First-principles data

PBEsol ΔSCF on r2SCAN+rVV10 geometries predicts that a surface Zn atom (bonded to 3 O, and to O of the adsorbate; 1.3 Å below the adsorbate-free surface's top heavy atom) beside the adsorbed product of the step O-SnMe3* + H2O → O-SnMe2(OH)* + CH4 (earlier: SnMe4 binds at O-H and loses Me as CH4) on hydroxylated wurtzite ZnO(0001), with 5.6 bridging OH per nm² (coverage 0.92 per nm²) (remark: its lab check passed, but had no case like this; the slab has an unscreened polarization field; the slab's own field lowers the top's lines by roughly 0.2 eV against the substrate's; the product may have lower forms) has a binding energy offset of the zinc 2p3/2 photoemission peak from the substrate's own peak of 0.04 eV.